| Crystal | Case | Theory | Remark | Nuclear quadrupole coupling constant C_Q of ⁷¹Ga [MHz] | Quadrupolar asymmetry parameter η_Q |
|---|---|---|---|---|---|
| amorphous InGaZnO4 of low density (5.24 g/cm³) | Ga atom (neighbours O at 1.84, 1.86 and 1.96 Å; H at 1.57 Å; nearest metal In at 2.76 Å; 1.57 Å from the defect) at interstitial H (charge -1; as H on metal; nearest metals Ga at 1.6 Å, Ga at 2.5 Å, In at 2.7 Å, Ga at 3.2 Å and Ga at 3.8 Å) | LAK on r2SCAN geometries | such values missed their lab check; a learned potential made the glass; usually not the lowest form at this charge | 25.7 | 0.33 |